{"formula": "K2ZnGeF6", "sg": "R-3", "xc": "r2SCAN", "ΔE(VB1–VB2) [eV]": 2.35}
{"formula": "RbNaCu2I4", "sg": "I222", "xc": "r2SCAN+rVV10", "ΔE(VB1–VB2) [eV]": 0.47}
{"formula": "Cs2Ag2HgCl6", "sg": "R-3m", "xc": "r2SCAN+rVV10", "ΔE(VB1–VB2) [eV]": 0.00}
{"formula": "CsKSiOSe2", "sg": "P-1", "xc": "r2SCAN+rVV10", "ΔE(VB1–VB2) [eV]": 0.20}
{"formula": "Rb3PrSm2Te6", "sg": "C2/m", "xc": "r2SCAN+rVV10", "ΔE(VB1–VB2) [eV]": 0.00}
{"formula": "Mg4TiN4", "sg": "P-1", "xc": "r2SCAN", "ΔE(VB1–VB2) [eV]": 0.09}
{"formula": "KLi2VO4", "sg": "I-42m", "xc": "r2SCAN", "ΔE(VB1–VB2) [eV]": 0.00}
{"formula": "AgZn2AlTe4", "sg": "I-42m", "xc": "r2SCAN+rVV10", "ΔE(VB1–VB2) [eV]": 0.00}
{"formula": "Sr3BiO3Cl3", "sg": "Pnma", "xc": "r2SCAN", "ΔE(VB1–VB2) [eV]": 0.00}
{"formula": "Li2HgSnF8", "sg": "Cmmm", "xc": "r2SCAN", "ΔE(VB1–VB2) [eV]": 0.99}
{"formula": "Sr3Ga2As4", "sg": "C2/c", "xc": "r2SCAN+rVV10", "ΔE(VB1–VB2) [eV]": 0.38}
{"formula": "ZnInCl3", "sg": "Cc", "xc": "r2SCAN+rVV10", "ΔE(VB1–VB2) [eV]": 0.00}
{"formula": "CuScTe2", "sg": "R3m", "xc": "r2SCAN+rVV10", "ΔE(VB1–VB2) [eV]": 0.00}
{"formula": "Cs3LaNd2Se6", "sg": "C2/m", "xc": "r2SCAN+rVV10", "ΔE(VB1–VB2) [eV]": 0.00}
{"formula": "Ba2ZrS4", "sg": "I4/mmm", "xc": "r2SCAN+rVV10", "ΔE(VB1–VB2) [eV]": 0.12}
{"formula": "CsRbP3", "sg": "Fmmm", "xc": "r2SCAN+rVV10", "ΔE(VB1–VB2) [eV]": 0.62}
{"formula": "KBaRhH6", "sg": "F-43m", "xc": "r2SCAN", "ΔE(VB1–VB2) [eV]": 0.00}
{"formula": "NiS6Br2", "sg": "P-1", "xc": "r2SCAN+rVV10", "ΔE(VB1–VB2) [eV]": 0.18}
{"formula": "Be2(BO3)I", "sg": "R-3c", "xc": "r2SCAN", "ΔE(VB1–VB2) [eV]": 0.00}
{"formula": "Sr4BiSbO", "sg": "I4mm", "xc": "r2SCAN+rVV10", "ΔE(VB1–VB2) [eV]": 0.00}
{"formula": "Cs3Ca2Br4Cl3", "sg": "Immm", "xc": "r2SCAN+rVV10", "ΔE(VB1–VB2) [eV]": 0.00}
{"formula": "Na3Li3MgCl8", "sg": "R-3m", "xc": "r2SCAN", "ΔE(VB1–VB2) [eV]": 0.00}
{"formula": "In3Sb5O12", "sg": "I-43m", "xc": "r2SCAN", "ΔE(VB1–VB2) [eV]": 0.00}
{"formula": "CuCdAlS3", "sg": "Cm", "xc": "r2SCAN", "ΔE(VB1–VB2) [eV]": 0.35}